| formula | space group | case | functional | remark | energy relative to the parallel start [meV per Co atom] |
|---|---|---|---|---|---|
| Ir5Co | Amm2 | spins up-up-down-down | BLYP | doubtful | 8.371 |
| CoPd2 | Immm | ↑↑↓↓ spin order | r2SCAN meta-GGA | doubtful | 68.83 |